wurtzite-type GaN with zinc substituted on 4.17% and tantalum on 2.08% of the cation sites, relaxed lattice parameters and positions (zero stress), one Ga₄₅Zn₂TaN₄₈ SQS, no configurational averaging / r2SCAN (remark: not checked against measurements) / lattice constant a 3.194 Å / lattice constant c 5.194 Å
Ruddlesden-Popper Sr₂TiO₄ with 2 Sr replaced by La and 2 Ti replaced by Al per 4 formula units, lowest arrangement found, stress-free, space group Pmma, the ideal Ruddlesden-Popper cell's axes a ≤ b / PBEsol (remark: not checked against measurements) / lattice constant a 3.795 Å / lattice constant b 3.795 Å / lattice constant c 12.568 Å / volume per formula unit 90.51 Å³ / mean bond angle at the anions that join octahedra 172.9 degrees / largest deviation of a cell angle from 90° 0.1 degrees